First-principles data

compound  symmetry  system  method  remark  result  measured
Nb4SiC2P  P-6m2  -  v2-sregTM  -  electronic DOS in a window of about ±0.2 eV centered on the Fermi energy 0.328 states/eV per atom  -
BaSrGe2Se4  P2/m  -  PET-MAD-S 1.6 (machine-learned potential)  -  lowest zone-center optical phonon frequency (negative if imaginary) -63.39 1/cm  -
InAlAs2  P3m1  -  QSGW  -  theoretical minimum direct energy gap 1.731 eV  -
HfSiO4  F-43m  ε = +2.4% along [110], all other strain components zero  MACE-MPA-0 (machine-learned potential)  -  strain energy per atom 5.778 meV/atom; applied uniaxial stress (σ > 0 for tension) 3.291 GPa  -
spinel MgIn2Se4  -  -  r2SCAN+D3(BJ)  -  formation enthalpy -0.9 eV/atom  -
Ti9O17  P-1  -1% biaxial strain in the (010) plane  DFT (PBEsol)  -  theoretical band gap 0.0 eV  -
Pt2CoPdNi4Si4  Amm2  -1% isotropic strain within the (001) plane  HSE06 hybrid DFT  -  theoretical band gap 0.0 eV  -
BaAu2Si  P63/mmc  -  r2SCAN meta-GGA  -  cell volume per atom 25 A^3/atom  -
MnFeSi4  P4/mmm  -  r2SCAN meta-GGA  -  magnetic moment per atom 0.2 μB per atom  -
MnAlSi  P4/nmm  -  PET-OMat-S (machine-learned potential)  -  cell volume per atom 14 A^3/atom  -
C4H7I2NS2  Cc  ε = +2.4% along [010], all other strain components zero  DFT-LDA  -  theoretical band gap 2.1 eV  -
Ga5Al3Te3Se5  P3m1  at 1 GPa  DFT-LDA  -  cell volume per atom 25 A^3/atom  -
CdZnSSe  R3m  in the unit cell of MgZnSSe  PET-MAD-S 1.6 (machine-learned potential)  -  lowest zone-center optical phonon frequency (negative if imaginary) 43.77 1/cm  -
WTi2Al3  Amm2  -1.2% [001] uniaxial strain  r2SCAN meta-GGA  -  theoretical band gap 0.0 eV  -
Nb3Ru4Ti  I4/mmm  -  DFT (PBEsol)  without LO-TO splitting  ω_max(Γ) 277 1/cm  -
K4CuP2  R-3m  -  HSE06 hybrid DFT  -  magnetic moment per atom 0.1 μB per atom  -
Ca8Ni3Pb  Pm  -  PET-OMat-S (machine-learned potential)  -  isotropic shear modulus μ (Hill approximation) 10.61 GPa; VRH-averaged elastic modulus E 27.46 GPa; ν_H 0.294; longitudinal sound speed in the polycrystalline material 3.402 km/s; polycrystalline transverse sound velocity 1.836 km/s; elastic Debye temperature θ_D 194.3 K  -
In7P4As3  R3m  ordered R3m structure with 14% unlike-atom pairs  GW (G₀W₀@r2SCAN)  -  theoretical minimum direct energy gap 0.716 eV  -
Sc3SiS2  Immm  -1% biaxial strain in the (001) plane  DFT-LDA  -  electronic DOS in a window of about ±0.2 eV centered on the Fermi energy 0.321 states/eV per atom  -
NbCo2Al  Fm-3m  in the unit cell of NbIr2Al  SCAN  -  magnetic moment per atom 0.5 μB per atom  unstrained NbCo2Al (Fm-3m): saturation moment per atom 0.338 μB (at 4.2 or 5 K)
SnCd2STe2  P-3m1  in the unit cell of SnGe2STe2  HSE06 hybrid DFT  -  theoretical band gap 0.0 eV  -
Sr2CoB2O6  C2/m  +3% isotropic strain within the (001) plane  BEEF-vdW  doubtful: the run may have ended in a false, metastable or unconverged electronic or spin state  electronic DOS in a window of about ±0.4 eV centered on the Fermi energy 0.303 states/eV per atom; spin polarization around the Fermi energy -96.59 %  -
Mn2Ni3Ge  P63/mmc  -  DFT (PBEsol)  -  theoretical band gap 0.0 eV  -
ZnGaAsS  R3m  -0.8% biaxial strain in the (0001) plane  PET-MAD-S 1.6 (machine-learned potential)  -  strain energy per atom 1.328 meV/atom; mean in-plane stress (negative in compression) -1.237 GPa  -
C6H8N10O10  P-1  +0.5% isotropic strain within the (001) plane  r2SCAN+D3(BJ)  -  mean in-plane stress (negative in compression) 0.131 GPa  -
In2AlAs3  Cmcm  in the unit cell of In2AlSb3  LDA+SOC  -  theoretical band gap 0.0 eV  -
Ir5Si3  Cmmm  -  r2SCAN meta-GGA  -  volumetric mass density 16.10 g/cm³; ⟨d_NN⟩ 2.494 Å; length of lattice vector a 7.047 Å; length of lattice vector b 8.075 Å; lattice constant c 3.789 Å; mean first-shell distance ⟨R⟩ for the Ir site 2.700 Å  -
FeCoGa  P63/mmc  -  PBEsol+DMFT  -  largest paramagnetic-state d-shell local moment at long times 2.056 Bohr magnetons; largest instantaneous d-shell magnetic moment 2.443 Bohr magnetons  -
Zn2CdHg2Se2Te3  P1  ordered P1 structure with 59% unlike-atom pairs  HSE06 hybrid DFT  -  theoretical band gap 1.0 eV  -
VSn2S4Se2  Cm  without spin polarization  rVV10  -  electronic DOS in a window of about ±0.4 eV centered on the Fermi energy 0.488 states/eV per atom; energy relative to the solution obtained from ferromagnetic initial spins 40.31 meV per V atom  -
CrRu8  I4/mmm  -  HSE03  without LO-TO splitting  ω_max(Γ) 241 1/cm  -
Hf3TiFe2  Amm2  in the unit cell of Hf3TiRu2  DFT (PBEsol)  -  ⟨d_NN⟩ 2.705 Å; average of the 8 shortest interatomic distances from the Fe site 2.717 Å  -